Crystal; Case; Method; Remark; ⁷¹Ga QCC (C_Q) [MHz]
low-density non-crystalline InGaZnO₄ (mass density 4.75 g/cm³); "Ga atom (bonded to 4 O; 3.38 Å from the defect) at an O vacancy holding one H (charge +1; as H on metal; the missing O was bonded to 1 In, 1 Ga and 1 Zn; nearest metals In at 2.0 Å, Zn at 2.0 Å, Ga at 3.4 Å, In at 3.6 Å and Zn at 4.1 Å)"; LAK on r2SCAN geometries; "such values missed their lab check; a learned potential made the glass"; -26.1